Simulation summary

Calculations on indium vacancies in cubic In2O3 (-3 charge state, on the C2 indium site) with HSE06 (remark: a lower structure may have been missed; this charge state may not be the stable one) yield an oxygen–vacancy separation for the 2 closest oxygen atoms of 2.26 Å, a vacancy–O distance (3rd to 4th nearest O atoms) of 2.48 Å and a distance of the 5th through 6th closest oxygen atoms from the vacancy center of 2.53 Å.